First-principles data

the bcc Mo(110) / 7.1 F atoms per nm² / bcc W(110) junction (bottom layer first, strain at most 0.3%, close-packed rows parallel) was studied in r²SCAN (remark: an idealized interface), where its net Bader charge per area of the F equals -5.2 e/nm².
Within rev-vdW-DF2, the transfer of a cyclo[CCHCHCHCH] ligand from Ni(cyclo[CCHCHCHCH])(CH2CHCH2)* to the Si-terminated NiSi2(111) surface, leaving Ni(CH2CHCH2)* (remark: this method missed its lab check; the barrier may be far too high, as the path may not begin at the reactant's lowest pose) is found to have an activation barrier from the adsorbed reactant of 0.52 eV.
a pair of neutral Na and Si atoms in vacuum (lowest electronic state found, relative to the separated-atom limit) was studied in scalar-relativistic LDA (remark: not checked against measurements), where its interaction energy (1.4 Å apart) equals 8.907 eV, its interaction energy (1.5 Å apart) equals 6.325 eV, its interaction energy (1.6 Å apart) equals 4.324 eV, its interaction energy (1.8 Å apart) equals 1.513 eV, its interaction energy (2 Å apart) equals -0.157 eV and its interaction energy (2.2 Å apart) equals -1.060 eV.
boron-doped GaN, hexagonal BN-like polymorph with planarity enforced, 8.33% cation-site doping (zero pressure, one Ga44B4N48 SQS) was studied in HSE06 on r2SCAN+rVV10 geometries (remark: this method missed its lab check), where its calculated band gap (counting any defect levels) equals 3.19 eV.
Within r²SCAN, a Ga atom (neighbours O at 1.81, 1.82 and 1.93 Å; nearest metal Zn at 2.96 Å; 1.62 Å from the defect) with the most spin in its sphere at an O vacancy (charge +1; the missing O was bonded to 2 Ga and 1 Zn; nearest metals Ga at 1.6 Å, Zn at 1.8 Å, Ga at 2.0 Å, Ga at 3.3 Å and Ga at 3.4 Å) in In-Ga-Zn oxide (amorphous, 1:1:4 metal atomic ratio) (remark: a learned potential made the glass; it may ionize in a larger cell; this form is never the stable one in HSE06) is found to have a net s spin on the atom (in its PAW sphere) of 0.069 electrons, a net p spin on the atom (in its PAW sphere) of 0.077 electrons and a net d spin on the atom (in its PAW sphere) of 0.013 electrons.
Within r2SCAN-D4//ωB97X-D3(BJ), the ZnCl(C2H4) + Cl channel of gas-phase ZnCl2(C2H4) dissociation (remark: not checked against measurements) is found to have a bond dissociation energy at 0 K of 4.04 eV.
Within CCSD(T)//ωB97X-D3(BJ), dissociative ionization of gaseous AlH(OH) into Al(OH) + H⁺ + 2 e⁻ by electron impact (remark: not checked against measurements) is found to have a thermochemical threshold energy at 0 K of 15.05 eV.
wurtzite Al0.67Sc0.33N doped with 16.7% La on the cation sites ((0001) film, -2% biaxial strain, Al24Sc16La8N48 SQS cell, homogeneous polarization switching via the h-BN-like structure) was studied in GGA-PBEsol (remark: not checked against measurements), where its switching barrier equals 300.8 meV per formula unit, its energy of the reversed state relative to the start, with the dopants left in place equals 0.1 meV per formula unit and its spontaneous polarization (half the charge switched along c) equals 106.0 μC/cm².
Within DD-PBE0 on HSE06 geometries, an Al self-interstitial (Al_{i}) in wurtzite aluminium nitride (P63mc) (charge state 0, total spin 1/2, point group approx. Cs) is found to have a net spin on all the Al atoms of 0.65 electrons and a net spin on all the N atoms of 0.35 electrons.
N adatom on Ir(211) already carrying 11.0 F atoms/nm² (slab cell with a surface area of 1.09 nm²) was studied in RPBE//rev-vdW-DF2 (remark: the same calculation in rev-vdW-DF2 missed its lab check on clean surfaces; the layer rearranges into a higher form than its reference, and a lower one may exist), where its formation energy (against NH3(g) and H2(g)) equals 2.12 eV and its change in adsorption energy from the clean surface (positive if weaker) equals 1.65 eV.
the reaction Al(CH3CH(CH2)CH3)2(Cp)* → Al(CH3CH(CH2)CH3)2* + (Cp)* on Al-terminated Al3Ta(110) was studied in rev-vdW-DF2 (remark: the barrier may be too low, as DFT didn't follow the whole path), where its Al-C distance in the transition state (breaking bond) equals 2.51 Å, its magnitude of the transition state's imaginary frequency (rigid slab) equals 64 cm-1, its net Bader charge on the adsorbate in the transition state equals -0.79 e and its zero-point correction to the forward barrier equals -0.03 eV.
D024 TiPt3 (P63/mmc) (geometry optimized at the r²SCAN level) was studied in HSE06 + Boltzmann transport with a constant mean free path (remark: not checked against measurements), where its transverse orbital magnetoresistance Δρ/ρ (averaged over three axes, with field times mean free path at 100 T nm) equals 2.7 %, its transverse orbital magnetoresistance Δρ/ρ (averaged over three axes, with field times mean free path at 1000 T nm) equals 110 %, its longitudinal orbital magnetoresistance Δρ/ρ (averaged over three axes, with field times mean free path at 100 T nm) equals 0.42 % and its longitudinal orbital magnetoresistance Δρ/ρ (averaged over three axes, with field times mean free path at 1000 T nm) equals 5.2 %.
The reaction O-H* + Hf(OtBu)4 → O-Hf(OtBu)3* + tBuOH (Hf(OtBu)4 = tetrakis(tert-butoxo)hafnium) at a full inhibitor layer of bis(dimethylamino)dimethylsilane (bound by SiMe2(NMe2)2 + H* → SiC4H12N* + C2H7N; 1.7 per nm²) on amorphous HfO2 with 6.7 OH/nm² (1.19 nm² surface unit cell, gas-phase pressure of 10 Pa) was studied in transition-state theory on rev-vdW-DF2//r2SCAN+rVV10 (remark: not checked against measurements; a higher saddle may lie on the way; a surface atom is drawn up, over an unknown barrier; an unconfirmed saddle; one patch of a glass that a learned potential made; with estimated vibrations), where its log10 of the reaction probability per collision (250 °C) equals -16.6.
A Ga atom (bonded to 4 O at 1.80 to 1.86 Å) in In-Ga-O in the amorphous phase (In:Ga at. ratio 1:1) (quenched sample no. 1, free of defects) was studied in HSE06 on r2SCAN geometries (remark: such values missed their lab check; a learned potential made the glass), where its quadrupole coupling C_Q of ⁷¹Ga equals -22.2 MHz.
Within r2SCAN+rVV10 on rescaled rev-vdW-DF2 geometries, interstitial oxygen just below the rhodium (111) surface (weakest-bound O at 10.6 atoms/nm² (6/cell), most stable site at 2.15–4.3 Å depth, others still adsorbed) (remark: the same calculation in rev-vdW-DF2 missed its lab check on pure metals; the slab may have a lower magnetic state) is found to have an energy relative to O on the surface of 2.19 eV.
Sb_2/NH-TiN(111) (full NH layer on the next N sites) (lowest-energy structure found, unreacted with the surface) was studied in RPBE (remark: the same calculation in r2SCAN+rVV10 missed its lab check; an idealized termination), where its binding energy per atom against isolated adatoms (positive if bound) equals 1.35 eV, its energy to detach one atom as an isolated adatom equals 2.69 eV and its binding energy per atom against free atoms (positive if bound) equals 1.49 eV.
the gas-phase dissociative ionization e⁻ + tmeda → (CH3)2NCH2CH2⁺ (rearranged) + NMe2 + 2 e⁻ (parent molecule: tetramethylethylenediamine) was studied in PBE0-D3(BJ)//ωB97X-D3(BJ), where its thermochemical threshold energy at 0 K equals 7.83 eV.
Within r2SCAN-D4//PBE0-D3(BJ), the gas-phase reaction Sc(Me-amd)3 → ScH(Me-amd)2 + CH3NC(CH3)NCH2 (Me-amd: N,N'-dimethylacetamidinate) (remark: not checked against measurements) is found to have a reaction enthalpy at 298 K of 322.9 kJ/mol.
Within r2SCAN+rVV10, a surface Si atom (bonded to 3 Si, and to Al of the adsorbate; level with the adsorbate-free surface's top heavy atom) beside the adsorbed product of the step Si-H* + AlCl3 → Si-AlCl2* + HCl on H–Si(100)(2×1) with one Si–H bond per dimer atom (adsorbate coverage of 0.85 per nm²) (remark: the product may have lower forms) is found to have a shortest bond length Si-Si of 2.36 Å, a longest bond length Si-Si of 2.41 Å and a bond length Si-Al (to the adsorbate) of 2.41 Å.
HCHO* → CH2* + O* on EtCp-precovered Ru(0001) (1.9 EtCp/nm²) (slab cell with a surface area of 1.59 nm²) was studied in RPBE//rev-vdW-DF2 (remark: the clean surface's cell may differ in width), where its energy of the transition state less that on the clean surface, both relative to the gas equals 0.55 eV.
Within r2SCAN on HSE06 geometries, the complex formed by an In vacancy and a H interstitial (V_{In}–H_{i}) in bixbyite indium sesquioxide (Ia-3) (S = 1/2 center of charge -1 and roughly C1 symmetry, on the In site coordinated by 6 O at 2.19 Å on average) (remark: this charge is never the stable one) is found to have a net spin on all the H atoms of 0.00 electrons, a net spin on all the In atoms of -0.02 electrons and a net spin on all the O atoms of 1.03 electrons.
the gas-phase dissociation FeCpCl → FeCp + Cl was studied in r2SCAN-D4//ωB97X-D3(BJ) (remark: not checked against measurements; a ground state's spin is unsure), where its bond dissociation energy at 0 K equals 4.79 eV.
Within ωB97M(2)//PBE0-D3(BJ), the gas-phase reaction Ge(OtBu)4 → Ge(OtBu)3 + OtBu (remark: not checked against measurements) is found to have a bond dissociation enthalpy at 298 K of 401.7 kJ/mol.
Zr-site In (In_{Zr}) in monoclinic zirconium oxide (spin-polarized, total moment 1 μB at charge state 0 and 0 μB at charge state -1) was studied in HISS (remark: the same atoms are lower as another defect; such values missed their lab check), where its effective phonon energy (charge 0, along the 0/-1 configuration coordinate) equals 34 meV, its relaxation energy (charge -1, from the geometry of charge 0) equals 1.57 eV, its Huang Rhys factor (charge -1, from the geometry of charge 0) equals 38, its effective phonon energy (charge -1, along the 0/-1 configuration coordinate) equals 37 meV and its emission width at 0 K (electron capture at charge 0) equals 0.63 eV.
Within TASK, H interstitial near the amorphous Al2O3/amorphous SiO2 interface (amorphous Al2O3 layer, 4.9 Å away from interface 2, bonded to 1 oxygen when the charge is +1 and to 2 aluminum when it is -1) (remark: one site in one model; a metastable level in HSE06; includes a wider rearrangement of the stack; the H stays a proton, with its electrons on the stack's own atoms; not converged with the cell's size; the same calculation in HSE06 missed its lab check) is found to have a transition level above valence band of amorphous Al2O3 (0/-1) of 0.88 eV.
An O atom (bonded to 1 In and 2 Zn at 1.84 to 2.07 Å) in low-density a-InGaZnO4 (ρ = 4.75 g/cm³) (quenched sample no. 3, free of defects) was studied in r2SCAN with semicore states (remark: such values missed their lab check; a learned potential made the glass), where its quadrupole coupling C_Q of ¹⁷O equals 4.70 MHz.
A W interstitial (W_{i}) in TiSi2 (titanium disilicide) (Fddd) was studied in RPBE on r2SCAN geometries (remark: not checked against measurements; it pushes an atom of Ti off its site), where its solution energy (against bulk W) equals 3.12 eV.
Within r²SCAN, P21/c-phase HfO2 with an uncompensated oxygen-vacancy concentration of 1.56% of oxygen sites (Hf32O63 cell, energetically most favorable orientation of this phase when held to the polar phase's (001) plane at 0% equibiaxial strain) (remark: not checked against measurements) is found to have a shortest edge of the pseudocubic cell of 5.029 Å, a middle edge of the pseudocubic cell of 5.244 Å and a longest edge of the pseudocubic cell of 5.266 Å.
Within r²SCAN, Sc5Pd4Si6 (Immm) (r2SCAN structure, axes a < b < c) is found to have a product ρλ of resistivity and mean free path (constant mean free path, along a) of 23.6 ×10⁻¹⁶ Ω m², a product ρλ of resistivity and mean free path (constant mean free path, along b) of 40.3 ×10⁻¹⁶ Ω m², a product ρλ of resistivity and mean free path (constant mean free path, along c) of 61.7 ×10⁻¹⁶ Ω m² and a product ρλ of resistivity and mean free path (constant mean free path, from the conductivity's mean over directions) of 36.0 ×10⁻¹⁶ Ω m².
Within ωB97X-D3(BJ), gaseous AlMe2(NEt2)⁻ (doublet, anion of: (diethylamido)dimethylaluminium) (remark: the ion is at best metastable) is found to have a Al-C distance (center to ligand) of 2.006 Å, a Al-N distance of 1.854 Å, a C-Al-C angle of 113 degrees and a C-Al-N angle of 109 degrees.
A surface O atom (bonded to 3 Al, and to Hf of the adsorbate; 0.2 Å below the adsorbate-free surface's top heavy atom; one of 2 alike) beside the adsorbed product of the step HfCl4 → HfCl3* + Cl* on bare α-Al2O3(0001) (coverage 0.73 per nm²) was studied in r2SCAN on r2SCAN+rVV10 geometries (remark: the product may have lower forms), where its Bader charge of O (ground state) equals -1.57 e, its Bader charge of O (with the core hole, counting its charge) equals -0.93 e and its range of the initial-state O 1s shifts over the like atoms (highest less lowest) equals 0.21 eV.
The reaction O-H* + Ru(chd)(CO)3 → O-Ru(CO)3(chd·H)* (Ru(chd)(CO)3 = tricarbonyl(1,3-cyclohexadiene)ruthenium) at a full inhibitor layer of (dimethylamino)trimethylsilane (bound by SiMe3(NMe2) + H* → SiC3H9* + C2H7N; 2.8 per nm²) on amorphous SiO2 with 4.1 OH/nm² (in-plane cell area 1.45 nm²) was studied in r2SCAN+rVV10 (remark: not checked against measurements; from a constrained structure, not a true saddle; one patch of a glass that a learned potential made; the slab has a lower form), where its transition-state energy (relative to the separated reactants) equals 4.10 eV, its activation barrier (from the adsorbed state) equals 4.65 eV and its shift of the transition-state energy by the inhibitor (inhibited less uninhibited surface, each at its best site) equals 4.18 eV.